r²SCAN+rVV10 predicts that Tl₃Cr₂O₈ (space group R3̄m) has a splitting between the top valence band and the next same-spin band of 0.64 eV. DFT-r2SCAN gives ScZrN₂ (space group R3̄m) an ε″ (interband, 3 eV) of 2.2 and an ε″ (interband, 5 eV) of 5.4.